Computed values

r2SCAN+U, with Ce³⁺ and U = 5 eV predicts that skutterudite CeRu4Sb12 (U: 5, valence: 3) has a r2SCAN+U energy of the highest occupied 4f state of -3.9 eV and a position of the lowest unoccupied 4f level (r2SCAN+U) of 2.0 eV.
DFT-r2SCAN gives a neutral nitrogen vacancy in MgZr3N4 [I4/mmm] a vacancy-induced change in total magnetic moment of 0.00 μB.
the study of adsorption in BEEF-vdW (on RPBE's structures) predicts that the LaSb(112) surface [P4/mmm] has a BEEF-vdW error estimate for E_ads(O) of 0.53 eV.
DFT-r2SCAN predicts that a neutral tin vacancy in NiAs-type PtSn has a vacancy-induced change in total magnetic moment of 0.00 μB.
PBE0 gives Ca7BiZr8(BO3)16 [P-1] (remark: the magnetic order is undecided) a net spin moment of 0.0 Bohr magnetons per atom.
DFT-r2SCAN predicts that L10 PdZn [P4/mmm] has a theoretical density of 10.25 g/cm^3, an E_hull (compound itself excluded from the hull) of -69 meV/atom, a cohesive energy of 3.38 eV per atom and a density of states at the Fermi energy of 0.20 per eV per atom.
DFT-r2SCAN predicts that the Bi(N3)3(111) surface [P-1] has a surface energy of 0.2 J/m².
DFT-r2SCAN gives the (001) surface of WIr2 [Immm] a surface energy of 3.1 J/m².